First-principles data

At the r²SCAN level, Sn3Au6In2Sr4Ge5 in Fmm2 shows an enthalpy of formation of -0.5 eV per atom. According to MACE-MPA-0 (machine-learned potential), Ni6PtFe2 in C2/m has an enthalpy of formation of -0.1 eV per atom. At the r2SCAN+rVV10 level, PbLu2Cl2 in R-3m shows an enthalpy of formation of -1.6 eV per atom. According to r2SCAN+rVV10, CrSb3Se4S4 in C2/m has an enthalpy of formation of -0.4 eV per atom. According to HSE06, CuNiSr2 in P63/mmc (remark: doubtful: it includes the strain energy of another functional's geometry) has an enthalpy of formation of 0.0 eV per atom. At the LDA level, Au4In4Te7Se in Cm (remark: doubtful: it includes the strain energy of another functional's geometry) shows an enthalpy of formation of -0.1 eV per atom. According to HSE06, SnAs in I4mm (remark: doubtful: it includes the strain energy of another functional's geometry) has an enthalpy of formation of -0.1 eV per atom. At the r2SCAN+rVV10 level, Al3Ni2Ru3Ti2 in P4mm (remark: doubtful: it includes the strain energy of another functional's geometry) shows an enthalpy of formation of -0.7 eV per atom. According to r²SCAN, Al3Ga2N4P in I-4m2 has an enthalpy of formation of -1.0 eV per atom. According to LAK, Ni5CoZrSi6 in Cmm2 (remark: doubtful: it includes the strain energy of another functional's geometry) has an enthalpy of formation of -0.4 eV per atom. According to PBEsol, Zn2LiCu2Au4 in C2/m has an enthalpy of formation of -0.2 eV per atom. At the r²SCAN level, HfTi2Si2 in P4/mbm shows an enthalpy of formation of -0.8 eV per atom. At the HSE06 level, InFeSc2 in P4/mmm (remark: doubtful: it includes the strain energy of another functional's geometry) shows an enthalpy of formation of -0.1 eV per atom. At the LDA level, Pd3V2 in I4/mmm (remark: doubtful: it includes the strain energy of another functional's geometry) shows an enthalpy of formation of -0.2 eV per atom. According to r²SCAN, In4Ag2AsPTe4 in C222 has an enthalpy of formation of -0.4 eV per atom. At the HSE06 level, Ga2Mg in I4/mmm (remark: doubtful: it includes the strain energy of another functional's geometry) shows an enthalpy of formation of 0.0 eV per atom. As measured, Ga2Mg (phase not stated) has a formation enthalpy of -34.2 kJ/mol, or -0.11815 eV/atom (referred to solid Mg and solid Ga). According to PBEsol, Cu2Sc2Ba2TeSe5 in Amm2 has an enthalpy of formation of -1.4 eV per atom. According to PET-MAD-S 1.6 (machine-learned potential), Ru3Ta2 in I4/mmm has an enthalpy of formation of -0.4 eV per atom. At the PBEsol level, InCuAgY in F-43m shows an enthalpy of formation of -0.4 eV per atom. At the optB88-vdW level, Ta2MoSi2C5 in P3m1 (remark: doubtful: it includes the strain energy of another functional's geometry) shows an enthalpy of formation of 0.1 eV per atom. At the HSE06 level, Ca4Cu2S3O3 in C2 (remark: doubtful: it includes the strain energy of another functional's geometry) shows an enthalpy of formation of -1.7 eV per atom. According to HSE06, Sn2PbMg2Se2Te3 in Immm has an enthalpy of formation of -0.6 eV per atom. At the PBEsol level, WNb2Si4Ge2 in C2 shows an enthalpy of formation of -0.5 eV per atom. At the r²SCAN level, ordered Sn0.5Ge0.5O2 in I41md shows an enthalpy of formation of -1.8 eV per atom. At the PBEsol level, CuPt2Hf in Pmmn shows an enthalpy of formation of -0.9 eV per atom. At the HSE06 level, RuSrBa2Sb2O6 in P-3m1 (remark: doubtful: it includes the strain energy of another functional's geometry) shows an enthalpy of formation of -1.7 eV per atom. According to r²SCAN, La4FeOsRh2Si8 in Cm has an enthalpy of formation of -0.8 eV per atom. According to PET-OMat-S (machine-learned potential), In8Pd2Ce in C2/m has an enthalpy of formation of -0.3 eV per atom. At the HSE06 level, a 2D form of Mo3TaSe8 in Pm (1 layer) (remark: doubtful: it includes the strain energy of another functional's geometry) shows an enthalpy of formation of -0.8 eV per atom. According to MACE-MPA-0 (machine-learned potential), La2Ti3MnB4 in C222 has an enthalpy of formation of -0.2 eV per atom. According to r2SCAN+SOC, PdPt2Ti2 in P4/mbm (remark: doubtful: it includes the strain energy of another functional's geometry) has an enthalpy of formation of -0.9 eV per atom. At the LDA level, Ta2CdBr6 in C2/m (remark: doubtful: it includes the strain energy of another functional's geometry) shows an enthalpy of formation of -1.2 eV per atom.